DFT results

At the RPBE-D3//r²SCAN+rVV10 level, XeF2 adsorbed on the amorphous SiO2 surface carrying 4.1 OH per square nanometre (coverage 0.69 per nm², intact) (remark: the same calculation in r2SCAN+rVV10 missed its lab check; one small patch, and a learned potential made the glass; the surface is metastable, as it has a lower form; at best metastable, as a reacted form is lower in r2SCAN+rVV10) shows an adsorption energy (negative if bound) of -0.48 eV.
According to RPA@PBEsol//r²SCAN+rVV10, AlMe2Cl adsorbed on Si(100)-(2×1), with one NH2 and one H on each dimer, and every NH2 on the same side of the row (coverage 0.85 per nm², intact) (remark: not checked against measurements; counts from the monomer, though the vapour can be largely dimers) has an adsorption energy (negative if bound) of -1.48 eV.